| compound | case | functional | result |
|---|---|---|---|
| transition state of the gas-phase protolysis Ti(N(CH3)2)3Cp + CH3OH → Ti(N(CH3)2)3(CH3O) + CpH | on the singlet potential energy surface | ωB97X-D3(BJ) | H-C distance (forming bond) 1.40 Å; H-C Mayer bond order (forming bond) 0.49 |
| reactant complex of the gas-phase reaction Mo(MeCp)(CO)2(NO) + Si(NH2)4 → Mo(NHSi(NH2)3)(CO)2(NO) + MeCpH | singlet; second reactant: a molecular model of an amino group; surface modeled: silicon nitride; MeCpH: 1-methylcyclopentadiene | ωB97X-D3(BJ) | H-C distance (bond that the reaction forms) 3.20 Å; H-C Mayer bond order (bond that the reaction forms) 0.00 |